orthorhombic barium disilicide (space group Pnma, no. 62) (uniaxially strained by -3% along [010], zero transverse strain) was studied in DFT (r2SCAN), where its minimum optical phonon frequency ω_min at the Γ point (imaginary modes negative) equals 54.93 1/cm.
SiGe7 (space group P-4m2, no. 115) (ε_[110] = -2%, uniaxial) was studied in DFT (r2SCAN), where its minimum optical phonon frequency ω_min at the Γ point (imaginary modes negative) equals 74.23 1/cm.